First-principles data

compound & symmetry & case & theory & E$_{form}$ [eV atom⁻¹] \\
\hline
TiMoSSe2Te & Pm & 1 + 1 superlattice & rev-vdW-DF2 & -0.80 \\